(001) PdNi4S8 surface [#216], film thickness 4.7 Å | r2SCAN | EA 5.40 eV
(100) Zn6S5Te surface [#5], film thickness 17.4 Å | r2SCAN+D3(BJ)-ATM | EA 3.52 eV
scrutinyite (PbO2), (010) facet, film thickness 8.9 Å | LDA | EA 7.08 eV
RbLiSe [P4/nmm], (100) surface, 16.0 Å film | HSE06 | EA 1.57 eV
CuHgInTe3 [Cm], (010) surface, 11.1 Å film | PBEsol | EA 4.14 eV
(001) SrAg2Te2 surface [#15], film thickness 10.1 Å | PBEsol | EA 3.32 eV
HfSn2PtSe8 [#8], atomically thin sheet, 1 layer thick | rev-vdW-DF2 | EA 5.13 eV
LaYO4 [Cm], (010) surface, 5.9 Å film | HISS | EA 0.85 eV
(100) ramsdellite TiO2 surface, film thickness 18.8 Å | OFR2 | EA 5.01 eV; vs expt.: TiO2 (phase not stated): electron affinity = 4 eV
(110) Sc2InAlN4 surface [#99], film thickness 6.7 Å | PBEsol | EA 2.85 eV
(100) InAsO4 surface [#141], film thickness 10.3 Å | GAM | EA 5.64 eV
InGa2AlO6 [R-3], (11-20) surface, 10.3 Å film | PBEsol | EA 5.21 eV
AlVO4 [C2/m], (001) surface, 12.1 Å film | PBEsol | EA 4.95 eV
(100) α-TeO2 surface, film thickness 12.1 Å | PBEsol | EA 2.88 eV
(100) Sr2ZnPAs surface [#11], film thickness 21.1 Å | r2SCAN+rVV10 | EA 2.38 eV
(100) Ga5As4Sb surface [#82], film thickness 13.6 Å | r2SCAN+D3(BJ)-ATM | EA 3.64 eV
(11-20) MgZn2P2 surface [#164], film thickness 3.9 Å | WC | EA 3.65 eV
(001) LaVO4 surface [#88], film thickness 14.8 Å | SCAN+rVV10 | EA 3.69 eV
(11-20) LiTl2GaF6 surface [#164], film thickness 5.9 Å | LDA | EA 2.62 eV
AlSCl [#156], atomically thin sheet, 3 layers thick | HSE06+D3 (remark: doubtful) | EA 6.99 eV
imiterite (Ag2HgS2) [P21/c], (010) surface, 15.7 Å film | mTASK | EA 3.75 eV
Mg2CdZnO4 [I-42m], (100) surface, 9.4 Å film | vdW-DF2 | EA 6.45 eV
KInGe2O6 [C2/c], (001) surface, 8.2 Å film | HISS | EA 4.21 eV
(100) Pb4SSe3 surface [#11], film thickness 8.6 Å | HISS | EA 3.29 eV
Fr2TeS2 [Cmc21], (110) surface, 6.4 Å film | HSE06 | EA 1.11 eV
(11-20) Rb2NaMnH6 surface [#164], film thickness 5.9 Å | HISS | EA 1.30 eV
(110) AgAlO2 surface [#122], film thickness 8.7 Å | PBEsol | EA 5.00 eV
(110) B2 KF surface, film thickness 13.5 Å | LDA | EA 0.91 eV
SrH4N2 [I41/amd], (110) surface, 9.6 Å film | rSCAN | EA 1.69 eV
Rb2NiBr4Cl2 [I4/mmm], (101) surface, 17.3 Å film | r2SCAN | EA 5.88 eV
SrNiF4, (010)-oriented slab, thickness ≈ 7 Å, indices referred to the ordered cell, Cl substituted for the outermost F | HSE06 | EA 3.66 eV
Ga2NP, (110) film, about 9 Å thick (on the ordered crystal's own axes) | r2SCAN-L | EA 3.87 eV